{"compound": "Mo2Pd3", "system": "thin film exposing the (001) face, ~10 Å thick ({100} of the parent cubic lattice), outermost Pd replaced by Pt", "method": "vdW-DF3-opt1", "work function φ [eV]": 4.9}
{"compound": "ScInGaN3", "space_group": "C2", "system": "O_i^0, 36-atom simulation cell, with respect to the elemental phases", "method": "DFT-LDA", "remark": "doubtful: it includes the strain energy of another functional's geometry", "defect formation enthalpy ΔHf [eV]": -0.7}
{"compound": "Ba2HgO2Br2(010)", "space_group": "C2/m", "system": "6.4 Å thick film", "method": "DFT (PBEsol)", "specific surface energy [J/m2]": 0.5}
{"compound": "PdAl3", "space_group": "Pnma", "system": "Ga_Al (9-fold site), site fraction 1/24", "method": "hybrid DFT (HSE06)", "substitutional energy [eV]": 0.2}
{"compound": "MgCu2SnSe4", "space_group": "Pmn21", "system": "(010) surface, 14.0 Å film", "method": "r2SCAN+rVV10", "specific surface energy [J/m2]": 0.7}
{"compound": "NaLiTe(100)", "space_group": "P4/nmm", "system": "6.7 Å thick film", "method": "WC", "conduction band minimum below the vacuum level [eV]": 2.9}
{"compound": "FeGeOSe", "space_group": "Pca21", "system": "sheet, 2 layers", "method": "r2SCAN+rVV10", "remark": "not the ground state; doubtful: the cells may differ in a second way, such as a distortion that only some of them made, so their differences needn't come from the stated change", "conduction band minimum below the vacuum level [eV]": 4.2}
{"compound": "B6C", "space_group": "R-3m", "system": "Ga_B (next to 1 C), site fraction 1/48", "method": "r2SCAN+SOC", "substitutional energy [eV]": 3.6}